Simulation summary

| Compound | System | Method | Remark | Ga 2p binding energy shift scatter (1σ, 6 sites where the selected atom is Ga) [eV] |
|---|---|---|---|---|
| underdense amorphous InGaZnO4 of density 5.24 g/cm³ | nearest metal to an H on metal at an O vacancy holding two H (charge +2) | LAK ΔSCF on r²SCAN geometries | not checked against measurements; a learned potential made the glass; some sites include a lasting rearrangement of the glass | 0.13 |